Simulation summary

At the HSE06 level, Nb on Si's site in β-Si3N4 (space group P63/m) (charge 0, spin 1/2, about Cs symmetry, nucleus: N with 2 Si at 1.71 Å and 1 Nb at 2.02 Å, 2.02 Å from the atom with the most spin) shows an isotropic ¹⁴N hyperfine coupling a of -1.45 MHz, an axial ¹⁴N hyperfine coupling b (A∥ = a + 2b) of 2.58 MHz, a quadrupole coupling eQVzz/h of ¹⁴N of -1.65 MHz, a field-gradient asymmetry η of 0.87, a net spin on the atom (in its Voronoi cell) of 0.057 electrons and a net p spin on the atom (in its PAW sphere) of 0.024 electrons.

At the ωB97M-V//r²SCAN+rVV10 level, SiH2I2 adsorbed on the clean GaN(10-10) surface (adsorbed without dissociation, 1.01/nm²) (remark: not checked against measurements; at best metastable, as a reacted form is lower in r2SCAN+rVV10) shows an adsorption energy (negative if bound) of -1.08 eV.

According to r²SCAN ΔSCF on r²SCAN+rVV10 geometries, a Cl atom (bonded to Zr, and to Hf of the surface; one of 2 alike) of intact adsorbed ZrCl4 on clean m-HfO2(001) (0.95 nm⁻² coverage) (remark: its lab check passed, but had no case like this; the surface is metastable, as it has a lower form; partly dissociated, with a bond stretched by over 18%; a bond of the surface opens) has a core-level Cl 2p3/2 binding energy (from the vacuum level of the adsorbate-free surface, calibrated to one measured line) of 204.13 eV.

At the LAK on r²SCAN geometries level, a Zn atom (bonded to 4 O; 2.87 Å from the defect) at interstitial H (charge -1; as H on metal; nearest metals Zn at 1.7 Å, In at 1.9 Å, Zn at 2.9 Å, Zn at 3.3 Å and Zn at 3.4 Å) in amorphous ternary oxide containing indium and zinc in a mole ratio of 1 to 1 (remark: such values missed their lab check; a learned potential made the glass; usually not the lowest form at this charge; includes a lasting rearrangement of the glass) shows a quadrupole coupling C_Q of ⁶⁷Zn of -19.4 MHz.

At the r²SCAN on HSE06 geometries level, a complex of zirconium-site magnesium and oxygen-site carbon in monoclinic ZrO2 (charge +1, spin 1/2, on the O site with 3 Zr at a mean 2.09 Å, about C1 symmetry, nucleus: O with 1 C at 1.36 Å and 2 Zr at 2.11 to 2.43 Å, 1.36 Å from the atom with the most spin) (remark: this charge is never the stable one; in a test radical the isotropic part was over 25% off the all-electron value) shows an isotropic ¹⁷O hyperfine coupling a of -33.5 MHz and an axial ¹⁷O hyperfine coupling b (A∥ = a + 2b) of -17.4 MHz.

At the LAK on r²SCAN geometries level, an O atom (bonded to 4 Zn; 3.57 Å from the defect) at an O vacancy (charge +2; the missing O was bonded to 1 In and 2 Zn; nearest metals Zn at 2.2 Å, In at 2.2 Å, Zn at 2.2 Å, Zn at 2.5 Å and Zn at 2.8 Å) in amorphous ternary oxide containing indium and zinc in a mole ratio of 1 to 3 (remark: such values missed their lab check; a learned potential made the glass) shows a quadrupole coupling C_Q of ¹⁷O of 2.22 MHz.

According to HSE06-D3(BJ)//r²SCAN+rVV10, the reaction Mn(CH3COO)2* → Mn vacancy + Mn(CH3COO)2(g) at a top Mn atom (originally bonded to 5 Cl) on MnCl2(10-14) (surface unit cell of 1.58 nm²) (remark: not checked against measurements) has a desorption energy of the etch product of 3.00 eV.

According to PBEsol, ordered Zn-for-Mo substitution (1 per 16 Mo sites) in Mo (space group Im-3m) (neutral Mo15Zn supercell, space group Pm-3m) has a mean lattice constant a (of the host's cell) of 3.124 Å.

At the HSE06 level, sulfur hopping between interstitial positions in beta-SiC (path: the lowest for long-range travel, charge +2) (remark: not checked against measurements) shows a lowest principal value of the saddle's elastic dipole less the ground state's orientation average (positive if it expands the crystal) of -14.7 eV, a middle principal value of the saddle's elastic dipole less the ground state's orientation average (positive if it expands the crystal) of -6.0 eV and a highest principal value of the saddle's elastic dipole less the ground state's orientation average (positive if it expands the crystal) of 8.2 eV.

According to RPBE//rev-vdW-DF2, an adlayer of SiCl on Rh(100) (1.16 nm² cell) (remark: lies above a mixture of thinner and denser layers in rev-vdW-DF2) has a mean formation energy per adsorbate (3.4 per nm², against SiH4(g), HCl(g) and H2(g)) of -3.01 eV and a mean formation energy per adsorbate (5.2 per nm², against SiH4(g), HCl(g) and H2(g)) of -3.00 eV.

At the RPBE//rev-vdW-DF2 level, the reaction Si2H6* → 2 SiH3* on Ir(111) precovered with 1.9 hfac per nm² (1.61 nm² cell, hfac: hexafluoroacetylacetonate) (remark: not checked against measurements; an adsorbed state may be short-lived; only a state on top of the layer, and a chemisorbed one may have been missed; it may split as it lands; a bond is so stretched that an adsorbate may be little more than its pieces) shows a reaction energy (each species adsorbed separately) of -1.58 eV.

According to r²SCAN molecular dynamics, the Se PKA in WSe2 (2H stacking, CN = 3 (W), N = 150 atoms, T = 0 K, lattice from r2SCAN+rVV10, recoil tilted ~3° from [10-10], 65° from the vector to a bonded atom, impact parameter b = 1.5 Å for the W 3.9 Å downrange) has a farthest excursion of the struck atom (after a recoil of 24.8 eV) of 3.90 Å, a farthest excursion of the struck atom (after a recoil of 29.7 eV) of 4.78 Å, a farthest excursion of the struck atom (after a recoil of 35.7 eV) of 5.33 Å, a farthest excursion of the struck atom (after a recoil of 42.8 eV) of 5.86 Å, a farthest excursion of the struck atom (after a recoil of 46.9 eV) of 7.03 Å and a farthest excursion of the struck atom (after a recoil of 51.4 eV) of 7.00 Å.

At the transition-state theory on RPBE with r²SCAN+rVV10's prefactor level, an isolated Ga adatom on Cu(110) (remark: the same calculation in r2SCAN+rVV10 missed its lab check on barriers) shows a rate per path of hopping in the second easiest direction (25 °C) of 21 s⁻¹, a rate per path of hopping in the second easiest direction (100 °C) of 3800 s⁻¹, a rate per path of hopping in the second easiest direction (250 °C) of 1.4e+06 s⁻¹ and a rate per path of hopping in the second easiest direction (400 °C) of 3.9e+07 s⁻¹.

According to HSE06 on r²SCAN geometries, a Ga atom (bonded to 4 O; 2.70 Å from the defect) at an O vacancy (charge 0; the missing O was bonded to 1 In and 2 Ga; nearest metals Ga at 1.4 Å, In at 2.0 Å, Ga at 2.7 Å, Ga at 2.9 Å and Ga at 3.3 Å) in amorphous In-Ga oxide (In:Ga = 1:5) (remark: such values missed their lab check; a learned potential made the glass) has a quadrupole coupling C_Q of ⁷¹Ga of 19.7 MHz.

According to r²SCAN+rVV10, hexagonal La2O3(0001) dosed from the pristine state to 1.7 adsorbed HF per nm² (surface unit cell of 1.20 nm²) (remark: a rebuilt layer, which a real surface needn't reach) has a mean Bader charge before the modification (surface La bonded to 1 F of the added atoms) of 2.08 e, a mean Bader charge after the modification (surface La bonded to 1 F of the added atoms) of 2.12 e, a mean length of the intact back bonds to O before the modification (surface La bonded to 1 F of the added atoms) of 2.519 Å and a mean length of the intact back bonds to O after the modification (surface La bonded to 1 F of the added atoms) of 2.541 Å.

At the RPBE//r²SCAN+rVV10 level, the reaction WF6 → WF5* + F* (dissociative adsorption) on GaAs(110) clean surface (surface cell area 1.35 nm²) (remark: not checked against measurements) shows an adsorption energy before reaction (negative if bound) of 0.60 eV and a reaction energy (from the separated reactants to the product) of 0.61 eV.

At the r²SCAN level, N on O's site near the interface of amorphous Al2O3 on amorphous InGa3Zn2O8 (2.5 Å into the amorphous InGa3Zn2O8 from interface 1) (remark: one site in one model; a metastable level in HSE06; the glass itself may hold the carrier; includes a wider rearrangement of the stack; the same calculation in HSE06 missed its lab check) shows a transition level above valence band of amorphous InGa3Zn2O8 (+1/0) of 0.89 eV.

According to r²SCAN, diffusion of the pair of substitutional Ni and a vacancy on Ti sites in bulk C54 TiSi2 (remark: not checked against measurements) has a migration barrier of 4.02 eV.

According to RPBE//rev-vdW-DF2, Si2H6* → SiH3SiH2* + H* over Si-terminated TaSi2(10-12) in the presence of 7.9 CH3O per nm² (1.53 nm² surface supercell) (remark: the layer has a lower arrangement that the search missed; the surface itself rearranges; counts from the reactant's rearranged layer; the top may be too high, as its layer is in a higher form than the reactant's; the search may have missed a lower arrangement of the layer; may include a further rebuilding of the surface; the barrier may be far too high, as the top wasn't joined to the reactant; any barrier to entering the layer is left out; no saddle, as the path falls straight to the products) has an energy of the proposed path's top relative to the gas-phase reactant of 1.32 eV.

According to HSE06 on r²SCAN geometries, a Ga atom (bonded to 5 O; 3.69 Å from the defect) at an O vacancy holding one H (charge +1; as H on metal; the missing O was bonded to 3 Ga; nearest metals Ga at 1.9 Å, Ga at 2.0 Å, Ga at 2.3 Å, Ga at 3.4 Å and Ga at 3.4 Å) in amorphous ternary oxide containing gallium and zinc in a mole ratio of 5 to 1 (remark: such values missed their lab check; a learned potential made the glass) has a quadrupole coupling C_Q of ⁷¹Ga of 16.4 MHz.

According to r²SCAN+rVV10, the reaction Ge2H6(g) → GeH3* + GeH3* (dissociative adsorption; GeH3 goes to the Ge atom and GeH3 to the Ga atom) at the two atoms of one dimer (bare Ge and bare Ga) on Ge(001)-(2×1) with all other surface sites capped by H (surface cell area 2.56 nm²) has a zero-point correction to the activation barrier (from the adsorbed state) of -0.08 eV, a zero-point correction to the transition-state energy (relative to the separated reactants) of -0.06 eV, a zero-point correction to the adsorption energy before reaction of 0.02 eV and a zero-point correction to the reaction energy (from the separated reactants to the product) of -0.02 eV.

At the r²SCAN level, a freestanding 2.29 nm thick membrane with (110) surface orientation, made of OsSi (space group Pm-3m) (thickness of 11 atomic planes) shows a relaxed interlayer spacing (layers 1 and 2 from the top) of 2.066 Å, a relaxed interlayer spacing (layers 2 and 3 from the top) of 2.077 Å and a relaxed interlayer spacing (layers 3 and 4 from the top) of 2.079 Å.

At the optB86b-vdW level, an antiparallel bilayer of GaSe-type InTe sliding from AbbA BaaB to AbbA CbbC stacking (site order: bottom to top, uppercase = anion) (remark: not checked against measurements) shows a lattice constant (fixed at the lone layer's) of 4.310 Å.

At the r²SCAN + T-matrix and Boltzmann transport level, a fluorine interstitial in corundum (Al2O3) (charge state +1, free-carrier scattering neglected, directionally averaged) (remark: this method missed its lab check on dopants that give free carriers; the defect's scattering is probably a little low; may not be converged in the phonon mesh) shows a lattice thermal conductivity at 300 K (1e17 defects/cm³) of 39.5 W/(m K), a lattice thermal conductivity at 300 K (1e18 defects/cm³) of 39.4 W/(m K), a lattice thermal conductivity at 300 K (1e19 defects/cm³) of 38.0 W/(m K), a lattice thermal conductivity at 300 K (1e20 defects/cm³) of 29.7 W/(m K) and a lattice thermal conductivity at 300 K (1e21 defects/cm³) of 14.4 W/(m K).

According to RPBE + transition-state theory with a kT/h prefactor, a normal Al-O bond in the near-interface region of Al2SiO5 on GaN(0001) (1.1 Å into the amorphous Al2SiO5 from interface 2, the N face, (000-1), of GaN against Al2SiO5, total charge 0, reaction: Al-O + H2 → Al-H + H-O) (remark: one path at one site in one model; the bonds that change differ from those named; not checked against measurements) has a log10 of the zero-point-corrected forward rate per second (at 125 °C) of -1.8 and a log10 of the zero-point-corrected forward rate per second (at 400 °C) of 4.4.

At the HISS level, a regular Ge-Ge bond near the interface of GeO2 on Ge(001) after nitridation of the GeO2, with 2 F atoms added (1.1 Å from interface 2 on the Ge side) (remark: one site in one model; shallow levels aren't counted) shows a stable charge across the gap of Ge of 0.00 e.

According to r²SCAN+rVV10, the band of the O-H stretch of weakly hydrogen-bonded OH bonded to Si (the lower in wavenumber of 2 such; 3 modes per cell) at the reacting site before the step O-H* + Hf(OMe)4 → O-Hf(OMe)3* + MeOH on hydroxylated α-cristobalite SiO2(101) (single silanols, 4.9 OH/nm²) (1.6 nm² supercell) (remark: such values missed their lab check in r2SCAN+rVV10) has a harmonic wavenumber (intensity-weighted mean) of 3696 cm-1 and a harmonic wavenumber with D in place of H of 2692 cm-1.

At the HSE06 on r²SCAN geometries level, an In atom (bonded to 5 O; 3.43 Å from the defect) at two interstitial H from a split H2 (charge 0; as one H on metal and a hydroxyl; the metals nearest to either H are In at 1.8 Å, Ga at 2.6 Å, In at 2.7 Å, In at 2.7 Å and In at 2.8 Å) in amorphous In-Ga oxide (In:Ga = 2:1) (remark: such values missed their lab check, which had only other elements; a learned potential made the glass) shows a quadrupole coupling C_Q of ¹¹⁵In of -322 MHz.

At the optB88-vdW//rev-vdW-DF2 level, the elementary step Ni(CH2CHCH2)* + H* → Ni* + CH3CHCH2* on NiAl(100) with Al termination (remark: the same calculation in rev-vdW-DF2 missed its lab check; a lower minimum lies just before the saddle) shows an activation barrier from the separately adsorbed reactants of 1.33 eV.

According to CCSD(T)//ωB97X-D3(BJ), gaseous RhCp(N2) (name: (cyclopentadienyl)(dinitrogen)rhodium) (remark: not checked against measurements) has an anion vertical detachment energy of 1.48 eV.

At the PBEsol on r²SCAN geometries level, Y on Ta's site in amorphous Ta50N32O18 (mean over sites) (remark: not checked against measurements; a learned potential made the glass; only 2 sites gave a value; sites were chosen for an easy hop of the host's atom) shows a binding energy to a neighbouring Ta vacancy (positive if they attract) of 0.28 eV and an activation energy of the vacancy hop relative to Ta's own (barrier difference less binding) of -1.75 eV.

According to r²SCAN, InAs (space group F-43m) (in shear on (001) along [110], other stresses relaxed) has a strain energy (at 1.4% shear strain) of 0.7 meV/atom, a strain energy (at 3.5% shear strain) of 4.1 meV/atom, a strain energy (at 7% shear strain) of 16.6 meV/atom, a strain energy (at 10.5% shear strain) of 37.1 meV/atom, a strain energy (at 14% shear strain) of 65.1 meV/atom and a strain energy (at 17.5% shear strain) of 99.8 meV/atom.